PBEsol on HSE06 geometries run on GaN(0001) with an overlayer of Al2O3, Ga vacancy (charge -3; 4.2 Å into the GaN from the interface at the N face (000-1) of GaN; nearest its centre are N at 2.1 Å, N at 2.2 Å and N at 2.2 Å) in a stack (remark: atoms' shifts narrowly missed their lab check; one small model of the interface; the glass has partly ordered) finished: initial-state Ga 2p binding-energy shift caused by the defect (mean over 2 atoms 3.2 Å from the defect's centre, the lower in value of 2 sorts there) = -1.32 eV, initial-state Ga 2p binding-energy shift caused by the defect (one atom 3.2 Å from the defect's centre, the higher in value of 2 sorts there) = -1.28 eV, initial-state N 1s binding-energy shift caused by the defect (one atom 3.2 Å from the defect's centre) = -1.12 eV
rev-vdW-DF2 run on CH3CH(CH3)CH(CH3)CH3 adsorbed on Al/Ru-terminated RuAl(110) finished: longest C-C bond length within the adsorbate = 1.55 Å, C-H bond length within the adsorbate = 1.15 Å
rev-vdW-DF2 run on decomposition of CH3OH* into CH2OH* and H* over Rh(211) with MeCp preadsorbed at 1.7 × 10¹⁴ cm⁻², 1.78 nm² of surface per periodic cell (remark: not checked against measurements; the layer has a lower arrangement that the search missed) finished: reaction energy (each species adsorbed separately) = -0.34 eV
r2SCAN (VASP) run on Au (space group Fm-3m), interstitial He at the intrinsic stacking fault on (111) (remark: not checked against measurements) finished: segregation energy (on the lowest site in the fault, negative if bound) = -0.142 eV
r²SCAN run on amorphous In-Ga-Zn oxide (In:Ga:Zn = 1:3:2), O atom (bonded to 1 In, 1 Ga and 2 Zn; 3.55 Å from the defect) at interstitial H (charge -1; as a hydroxyl; nearest metals Ga at 2.4 Å, Zn at 2.5 Å, In at 2.6 Å, Zn at 2.8 Å and Zn at 2.8 Å) (remark: not checked against measurements; a learned potential made the glass; metals trap two of the electrons, and in HSE06 such forms are almost never as stable as charge +1; without the cell's charged background, about 0.2 eV higher per unit of positive charge; with the core hole its sign may differ) finished: initial-state O 1s binding-energy shift (relative to its element's mean in the defect-free film) = 0.13 eV, initial-state O 1s binding-energy shift (relative to the same atom without the defect) = 0.12 eV
r2SCAN with semicore states run on amorphous In2O3 (a-In2O3), O atom (bonded to 3 In at 2.09 to 2.16 Å) (the higher in coupling of 2 such), quenched sample no. 7, free of defects (remark: such values missed their lab check; a learned potential made the glass) finished: quadrupole coupling C_Q of ¹⁷O = 6.58 MHz
DD-PBE0 on HSE06 geometries run on wurtzite aluminum nitride (space group P63mc, hexagonal), Al-site Fe (FeAl), charge -1, spin 2, about Cs symmetry, nucleus: Al with 4 N at 1.84 to 1.91 Å, 3.13 Å from the atom with the most spin, mean of 2 alike finished: quadrupole coupling eQVzz/h of ²⁷Al = -4.67 MHz, net spin on the atom (in its Voronoi cell) = 0.007 electrons
ωB97M-V/SMD//B3LYP-D4 run on the first transition state in the aqueous oxidation of the Si-H bond of SiH(SiH3)F-H (a cluster model of silicon) by peracetic acid, 3 further explicit waters, etchant at 1 mol/L, multistep oxidation; at this point: Si-O forms and H transfer finished: Si-H Wiberg bond order (bond to the leaving group) = 0.91, intrinsic atomic orbital charge on the central Si = 0.91 e, intrinsic atomic orbital charge on the leaving H = -0.18 e, Si-O Wiberg bond order (forming bond) = 0.32
r²SCAN run on amorphous In-Zn oxide (In:Zn = 2:1), O atom (bonded to 2 In and 1 Zn; 3.34 Å from the defect) at an O vacancy holding one H (charge -1; as H on metal; the missing O was bonded to 4 In; nearest metals In at 1.7 Å, In at 2.4 Å, In at 2.5 Å, In at 2.5 Å and Zn at 2.8 Å) (remark: such values missed their lab check; a learned potential made the glass; it may ionize in a larger cell; metals trap two of the electrons, and in HSE06 such forms are almost never as stable as charge +1; includes a lasting rearrangement of the glass) finished: quadrupole coupling C_Q of ¹⁷O = 4.43 MHz, field-gradient asymmetry η = 0.38
HSE06 on r2SCAN geometries run on InP (F-43m) with Ga replacing 3.12% of the In atoms (6.1×10²⁰ cm⁻³), periodic dopant array, charge state q = 0, cell fixed to the undoped r2SCAN+rVV10 lattice, no SOC (remark: not checked against measurements) finished: number of free carriers per dopant in the host's bands = 0.00, calculated band gap of the undoped host = 1.397 eV, calculated gap between the doped cell's filled and empty bands (at the sampled k-points) = 1.375 eV
r²SCAN run on 4H-silicon carbide, F–C defect pair (FC–CSi), hk pair with h on the Si sublattice and k on the C sublattice, net magnetic moment 1 μB when the charge is 0 and 0 μB when it is -1 (remark: such values missed their lab check) finished: emission width at 0 K (hole capture at charge -1) = 0.55 eV
ωB97X-D3(BJ) run on encounter complex of SiH(CH3)3 and GeH2 preceding the gas-phase insertion that yields CH3Si(CH3)2GeH3, multiplicity = 1 finished: entropy at 298 K and 1 bar relative to the separated reactants = -130.1 J/(mol K), total Hirshfeld charge on the first reactant's atoms = 0.16 e